Na4GeO3 (Cc) was studied in r2SCAN shifted to the HSE06 gap, where its n_∞ equals 1.83, its electronic dielectric constant equals 3.33, its refractive index at a wavelength of 589 nm equals 1.94, its double refraction at long wavelengths equals 0.027, its birefringence value (Δn) at λ = 589 nm equals 0.042 and its V-number equals 8.4.
La3VO5(OH)3 (P21/m) was studied in r2SCAN+U shifted to the HSE06 gap, where its n_∞ equals 1.90, its electronic dielectric constant equals 3.61, its refractive index at a wavelength of 589 nm equals 1.93, its double refraction at long wavelengths equals 0.032, its birefringence value (Δn) at λ = 589 nm equals 0.035 and its V-number equals 42.
RbAuThS3 (Cmcm) was studied in r2SCAN+rVV10 shifted to the HSE06 gap, where its n_∞ equals 2.39, its electronic dielectric constant equals 5.70, its refractive index at a wavelength of 589 nm equals 2.53, its double refraction at long wavelengths equals 0.227, its birefringence value (Δn) at λ = 589 nm equals 0.272 and its V-number equals 13.
Ba2LaFeO6 (Fm-3m) was studied in r2SCAN+U shifted to the HSE06 gap, where its n_∞ equals 2.42, its electronic dielectric constant equals 5.88, its refractive index at a wavelength of 589 nm equals 2.68, its lowest photon energy with direct absorption coefficient α_dir ≥ 1 μm⁻¹ equals 2.72 eV, its calculated onset–gap separation (E_onset − E_gap) equals 0.06 eV and its lowest photon energy with direct absorption coefficient α_dir ≥ 10 μm⁻¹ equals 2.87 eV.
Sr3Fe2O5Cl2 (I4/mmm) was studied in r2SCAN+U shifted to the HSE06 gap, where its n_∞ equals 1.98, its electronic dielectric constant equals 3.93, its refractive index at a wavelength of 589 nm equals 2.04, its double refraction at long wavelengths equals 0.045, its birefringence value (Δn) at λ = 589 nm equals 0.063 and its V-number equals 21.
Within r2SCAN+rVV10 shifted to the HSE06 gap, C14H19N2O2 (Cc) is found to have a n_∞ of 1.67, an electronic dielectric constant of 2.79, a refractive index at a wavelength of 589 nm of 1.70, a double refraction at long wavelengths of 0.251, a birefringence value (Δn) at λ = 589 nm of 0.284 and a V-number of 28.
Within r2SCAN shifted to the HSE06 gap, CuMg14ZnO16 (P4/mmm) is found to have a n_∞ of 1.74, an electronic dielectric constant of 3.03, a refractive index at a wavelength of 589 nm of 1.78, a double refraction at long wavelengths of 0.148, a birefringence value (Δn) at λ = 589 nm of 0.228 and a V-number of 15.
MgCuP (P4/nmm) was studied in r2SCAN shifted to the HSE06 gap, where its n_∞ equals 3.51, its electronic dielectric constant equals 12.3, its refractive index at a wavelength of 589 nm equals 4.38, its double refraction at long wavelengths equals 0.066, its birefringence value (Δn) at λ = 589 nm equals 0.137 and its lowest photon energy with direct absorption coefficient α_dir ≥ 1 μm⁻¹ equals 1.30 eV.
Within r2SCAN shifted to the HSE06 gap, Tl2Pd3PtS6 (P-3m1) is found to have a n_∞ of 3.37, an electronic dielectric constant of 11.4, a refractive index at a wavelength of 589 nm of 4.68, a double refraction at long wavelengths of 0.221, a birefringence value (Δn) at λ = 589 nm of 0.204 and a lowest photon energy with direct absorption coefficient α_dir ≥ 1 μm⁻¹ of 1.92 eV.
PbPtBr6 (C2/c) was studied in r2SCAN+rVV10 shifted to the HSE06 gap, where its n_∞ equals 2.44, its electronic dielectric constant equals 5.97, its refractive index at a wavelength of 589 nm equals 2.73, its double refraction at long wavelengths equals 0.074, its birefringence value (Δn) at λ = 589 nm equals 0.137 and its lowest photon energy with direct absorption coefficient α_dir ≥ 1 μm⁻¹ equals 2.60 eV.
CsFePdF6 (P312) was studied in r2SCAN+U shifted to the HSE06 gap, where its n_∞ equals 1.51, its electronic dielectric constant equals 2.28, its refractive index at a wavelength of 589 nm equals 1.53, its double refraction at long wavelengths equals 0.047, its birefringence value (Δn) at λ = 589 nm equals 0.056 and its V-number equals 36.
Within r2SCAN+rVV10 shifted to the HSE06 gap, C8H14CuN4O6 (P21) is found to have a n_∞ of 1.62, an electronic dielectric constant of 2.62, a refractive index at a wavelength of 589 nm of 1.64, a double refraction at long wavelengths of 0.194, a birefringence value (Δn) at λ = 589 nm of 0.206 and a V-number of 57.
CaCo2(P2O7)2 (P1) was studied in r2SCAN+U shifted to the HSE06 gap, where its n_∞ equals 1.86, its electronic dielectric constant equals 3.46, its refractive index at a wavelength of 589 nm equals 2.02, its double refraction at long wavelengths equals 0.205, its birefringence value (Δn) at λ = 589 nm equals 0.366 and its lowest photon energy with direct absorption coefficient α_dir ≥ 1 μm⁻¹ equals 2.51 eV.
Within r2SCAN+rVV10 shifted to the HSE06 gap, C28H26N4O8 (P-1) is found to have a n_∞ of 1.76, an electronic dielectric constant of 3.09, a refractive index at a wavelength of 589 nm of 1.80, a double refraction at long wavelengths of 0.397, a birefringence value (Δn) at λ = 589 nm of 0.446 and a V-number of 25.
Within r2SCAN+rVV10 shifted to the HSE06 gap, SnGe2F8 (C2/m) is found to have a n_∞ of 1.65, an electronic dielectric constant of 2.72, a refractive index at a wavelength of 589 nm of 1.68, a double refraction at long wavelengths of 0.071, a birefringence value (Δn) at λ = 589 nm of 0.083 and a V-number of 30.
Within r2SCAN shifted to the HSE06 gap, NaBaFeH6 (F-43m) is found to have a n_∞ of 1.80, an electronic dielectric constant of 3.26, a refractive index at a wavelength of 589 nm of 1.84, a V-number of 30, a lowest photon energy with direct absorption coefficient α_dir ≥ 1 μm⁻¹ of 3.42 eV and a calculated onset–gap separation (E_onset − E_gap) of 0.29 eV.
Cs3GdV2O8 (P-3m1) was studied in r2SCAN shifted to the HSE06 gap, where its n_∞ equals 1.86, its electronic dielectric constant equals 3.45, its refractive index at a wavelength of 589 nm equals 1.90, its double refraction at long wavelengths equals 0.018, its birefringence value (Δn) at λ = 589 nm equals 0.018 and its V-number equals 30.
Mg2ScTaO6 (R3) was studied in r2SCAN shifted to the HSE06 gap, where its n_∞ equals 1.94, its electronic dielectric constant equals 3.76, its refractive index at a wavelength of 589 nm equals 1.97, its double refraction at long wavelengths equals 0.041, its birefringence value (Δn) at λ = 589 nm equals 0.044 and its V-number equals 41.
CsK2Na3Cl6 (C2/m) was studied in r2SCAN+rVV10 shifted to the HSE06 gap, where its n_∞ equals 1.59, its electronic dielectric constant equals 2.52, its refractive index at a wavelength of 589 nm equals 1.60, its double refraction at long wavelengths equals 0.006, its birefringence value (Δn) at λ = 589 nm equals 0.007 and its V-number equals 49.
Within r2SCAN+rVV10 shifted to the HSE06 gap, Tl3HoEr2Te6 (C2/m) is found to have a n_∞ of 3.01, an electronic dielectric constant of 9.04, a refractive index at a wavelength of 589 nm of 3.48, a double refraction at long wavelengths of 0.086, a birefringence value (Δn) at λ = 589 nm of 0.088 and a lowest photon energy with direct absorption coefficient α_dir ≥ 1 μm⁻¹ of 2.41 eV.
Within r2SCAN+rVV10 shifted to the HSE06 gap, C5H3N3O5 (Pna21) is found to have a n_∞ of 1.92, an electronic dielectric constant of 3.68, a refractive index at a wavelength of 589 nm of 2.03, a double refraction at long wavelengths of 0.134, a birefringence value (Δn) at λ = 589 nm of 0.172 and a V-number of 9.7.
Sr2Ti7O16 (R-3) was studied in r2SCAN shifted to the HSE06 gap, where its n_∞ equals 2.34, its electronic dielectric constant equals 5.47, its refractive index at a wavelength of 589 nm equals 2.43, its double refraction at long wavelengths equals 0.094, its birefringence value (Δn) at λ = 589 nm equals 0.108 and its V-number equals 20.
Within r2SCAN+rVV10 shifted to the HSE06 gap, SrAu2SiS4 (I222) is found to have a n_∞ of 2.49, an electronic dielectric constant of 6.22, a refractive index at a wavelength of 589 nm of 2.66, a double refraction at long wavelengths of 0.141, a birefringence value (Δn) at λ = 589 nm of 0.105 and a lowest photon energy with direct absorption coefficient α_dir ≥ 1 μm⁻¹ of 2.76 eV.
Within r2SCAN+U+rVV10 shifted to the HSE06 gap, CoSb2O3Cl2 (P-1) is found to have a n_∞ of 2.07, an electronic dielectric constant of 4.30, a refractive index at a wavelength of 589 nm of 2.14, a double refraction at long wavelengths of 0.157, a birefringence value (Δn) at λ = 589 nm of 0.193 and a V-number of 21.
Within r2SCAN+U shifted to the HSE06 gap, Na3Mn(BO3)(PO4) (P21/m) is found to have a n_∞ of 1.65, an electronic dielectric constant of 2.71, a refractive index at a wavelength of 589 nm of 1.67, a double refraction at long wavelengths of 0.190, a birefringence value (Δn) at λ = 589 nm of 0.220 and a V-number of 30.
MnMoO4 (Cmcm) was studied in r2SCAN+U shifted to the HSE06 gap, where its n_∞ equals 2.06, its electronic dielectric constant equals 4.24, its refractive index at a wavelength of 589 nm equals 2.13, its double refraction at long wavelengths equals 0.046, its birefringence value (Δn) at λ = 589 nm equals 0.062 and its V-number equals 19. When MnMoO4 (C2/m) is measured, the refractive index is 2.11 (mean index, strongly birefringent).
Within r2SCAN shifted to the HSE06 gap, RbAsF6 (R-3m) is found to have a n_∞ of 1.40, an electronic dielectric constant of 1.95, a refractive index at a wavelength of 589 nm of 1.40, a double refraction at long wavelengths of 0.000, a birefringence value (Δn) at λ = 589 nm of 0.000 and a V-number of 110.
La2MgS4 (Pnma) was studied in r2SCAN+rVV10 shifted to the HSE06 gap, where its n_∞ equals 2.22, its electronic dielectric constant equals 4.91, its refractive index at a wavelength of 589 nm equals 2.32, its double refraction at long wavelengths equals 0.046, its birefringence value (Δn) at λ = 589 nm equals 0.059 and its V-number equals 16.
Within r2SCAN+U shifted to the HSE06 gap, AgMo3O4(PO4)3 (P-1) is found to have a n_∞ of 1.96, an electronic dielectric constant of 3.84, a refractive index at a wavelength of 589 nm of 2.06, a double refraction at long wavelengths of 0.186, a birefringence value (Δn) at λ = 589 nm of 0.201 and a lowest photon energy with direct absorption coefficient α_dir ≥ 1 μm⁻¹ of 2.27 eV.
Within r2SCAN+rVV10 shifted to the HSE06 gap, ordered ZrBr1.5Cl1.5 (Pm) is found to have a n_∞ of 2.87, an electronic dielectric constant of 8.21, a double refraction at long wavelengths of 2.174, a birefringence value (Δn) at λ = 589 nm of 1.252, a lowest photon energy with direct absorption coefficient α_dir ≥ 1 μm⁻¹ of 1.22 eV and a calculated onset–gap separation (E_onset − E_gap) of 0.28 eV.
Cd5GeCl12 (C2/m) was studied in r2SCAN+rVV10 shifted to the HSE06 gap, where its n_∞ equals 1.92, its electronic dielectric constant equals 3.68, its refractive index at a wavelength of 589 nm equals 1.97, its double refraction at long wavelengths equals 0.055, its birefringence value (Δn) at λ = 589 nm equals 0.059 and its V-number equals 28.
CaHgO2 (R-3m) was studied in r2SCAN shifted to the HSE06 gap, where its n_∞ equals 2.00, its electronic dielectric constant equals 4.00, its refractive index at a wavelength of 589 nm equals 2.06, its double refraction at long wavelengths equals 0.337, its birefringence value (Δn) at λ = 589 nm equals 0.378 and its V-number equals 23.